At the r2SCAN meta-GGA level, a (10-10) slab of hexagonal BeO (beryllia) (P63mc) (wurtzite phase, slab thickness 18.7 Å, geometry optimized with (1×1) periodicity, cleavage between atomic layers separated by 1.56 Å, mixed Be/O termination on each side) (remark: may be a surface state) shows an energy to raise an electron from the highest filled state to the vacuum level of 7.44 eV.
According to r2SCAN meta-GGA, a (210) slab of cubic SrO (strontia) (Fm-3m) (16.2 Å slab model cleaved across an interlayer gap of 1.15 Å, relaxed with (1×1) periodicity, each face ending in Sr and O atoms) (remark: may depend on the slab's thickness; may be a surface state) has an energy to raise an electron from the highest filled state to the vacuum level of 3.68 eV.
According to r2SCAN meta-GGA, a (100) slab of cubic AlN (aluminum nitride) (F-43m) (slab with a stepped cut, 19.7 Å thick, in-plane periodicity 6.18 Å by 6.18 Å) (remark: may depend on the slab's thickness; may be a surface state) has an energy to raise an electron from the highest filled state to the vacuum level of 5.06 eV.